First-principles data

Compound & Space group & System & measured & Theory & Calculated electronic band gap [eV] \\
\hline
LiF & Fm-3m & at 1.5 GPa & LiF (Fm-3m) at ambient pressure: band gap 13.7 eV (single crystal, direct) & GW (G0W0@PBEsol) & 13.7 \\